Computed values

(001)-oriented polar orthorhombic ZrO2 (space group Pca2_1) between short-circuited titanium-terminated TiN(111) electrodes, 8 cation planes thick, rock-salt TiN strained to fit the film, abrupt single-domain model, polarization counted from cubic fluorite, with 1/2 F added for each outermost cation at its top interface, polarized away from the top interface by PBEsol with a finer k-mesh on r2SCAN+rVV10 geometries (remark: not checked against measurements; includes any change in the interface's reconstruction) => energy change from the stoichiometric interface (relative to F2 at 0 K, uncorrected) -4.38 eV per F added
a shorted capacitor of polar (Pca21) Hf0.5Zr0.5O2 (111) between Rh(111) electrodes, 6 cation planes thick, ordered alloy, fcc Rh strained to fit the film, abrupt single-domain model, polarization counted from cubic fluorite, with 1/2 F added for each outermost cation at its top interface, polarized away from the top interface by LDA on r2SCAN+rVV10 geometries (remark: not checked against measurements; includes any change in the interface's reconstruction) => energy change from the stoichiometric interface (relative to F2 at 0 K, uncorrected) -3.05 eV per F added